First-principles data

Within rev-vdW-DF2, the reaction Ru(dmbd)(CO)3* → Ru(dmbd)(CO)2* + CO* on Ru(10-15) (dmbd: 2,3-dimethylbutadiene) (remark: this method missed its lab check; an earlier saddle may be higher; it probably has a faster way to split) is found to have an activation barrier from the adsorbed reactant of 0.03 eV and an energy of the transition state relative to the gas-phase reactant of -4.82 eV.
Within PBEsol on HSE06 geometries, a lithium–nitrogen defect pair (Li_i–N_O) in wurtzite ZnO (P63mc, #186) (charge +1, spin 1/2, about Cs symmetry, nucleus: Zn with 3 O at 1.97 to 2.00 Å and 1 N at 1.98 Å, 1.98 Å from the atom with the most spin) (remark: the isotropic part lacks core polarization) is found to have an isotropic ⁶⁷Zn hyperfine coupling a of -4.33 MHz and an axial ⁶⁷Zn hyperfine coupling b (A∥ = a + 2b) of 5.17 MHz.
Within r2SCAN ΔSCF on r2SCAN+rVV10 geometries, a surface Co atom (bonded to 9 Co, and to 2 C of the adsorbate; 0.2 Å above the adsorbate-free surface's top heavy atom; one of 2 alike) beside intact adsorbed benzotriazole on uncovered (0001) face of cobalt (coverage 1.19 per nm²) (remark: its lab check passed, but had no case like this; its calibration, in a metal, may not carry over; about the mean of a spin-split line) is found to have a core-level Co 2p3/2 binding energy (from the Fermi level, calibrated to one measured line) of 778.30 eV.
Bismuth incorporated on the yttrium sublattice (BiY) in cubic Y2O3 (Ia-3, #206) (on the Y site with 6 O neighbours at a mean 2.28 Å, net spin 1 μB at charge -1 and 0 μB at charge -2, in a metastable form at charge -2) was studied in r2SCAN (remark: one charge is never the lowest (negative U); this method missed its lab check), where its transition level above valence band (-1/-2) equals 3.94 eV and its transition level below conduction band (-1/-2) equals 0.73 eV.
Within binary-encounter-Bethe (BEB) theory on G0W0 levels//ωB97X-D3(BJ), gaseous ZnMe2(PMe3) (name: dimethyl(trimethylphosphine)zinc) (remark: not checked against measurements) is found to have a total electron-impact ionization cross section at 10 eV of 0.530 Å², a total electron-impact ionization cross section at 12 eV of 1.29 Å², a total electron-impact ionization cross section at 15 eV of 3.65 Å², a total electron-impact ionization cross section at 20 eV of 8.59 Å², a total electron-impact ionization cross section at 30 eV of 15.7 Å² and a total electron-impact ionization cross section at 50 eV of 21.4 Å².
The reaction N-Zr(C5H5)(NH2)(NMe2)* + NH3 → N-Zr(C5H5)(NH2)2* + HNMe2 (co-reactant's ligand exchange; following N-H* + ZrCp(NMe2)3 → N-Zr(C5H5)(NMe2)2* + HNMe2 and then N-Zr(C5H5)(NMe2)2* + NH3 → N-Zr(C5H5)(NH2)(NMe2)* + HNMe2; the grafted Zr is bonded to one NH of the surface) on β-Si3N4(0001) surface with 6.0 NH2/nm² and 6.0 NH/nm² (1.50 nm² cell) was studied in r2SCAN+rVV10, where its H-N distance at the transition state (a bond that the reaction forms) equals 1.27 Å, its Zr-N distance at the transition state (a bond that the reaction forms) equals 2.37 Å, its N-H distance at the transition state (a bond that the reaction breaks) equals 1.33 Å, its Zr-N distance at the transition state (a bond that the reaction breaks) equals 2.28 Å and its lower bound on the transition state's imaginary frequency equals 1190 cm-1.
Within r2SCAN-D4/SMD//B3LYP-D4 with no outer waters, the aqueous conversion of [Mn(H3SiO4)2(H2O)4] (octahedral, sextet, ligand bound by 2 O, protonated at O ×6) to [Mn(H3SiO4)2(H2O)3] (trigonal bipyramidal, sextet, ligand bound by 2 O, protonated at O ×6) (balanced by liquid water; ligand, in any protonation state: silicate) (remark: not checked against measurements) is found to have a standard Gibbs energy change at 25 °C of 1.8 kJ/mol.
Within LAK on r2SCAN geometries, an In atom (bonded to 5 O; 2.84 Å from the defect) at interstitial H (charge +1; as a hydroxyl; nearest metals In at 2.6 Å, In at 2.7 Å, In at 2.7 Å, In at 2.8 Å and In at 2.9 Å) in amorphous indium-zinc oxide (1:1 In:Zn) (remark: such values missed their lab check, which had only other elements; a learned potential made the glass) is found to have a quadrupole coupling C_Q of ¹¹⁵In of -240 MHz.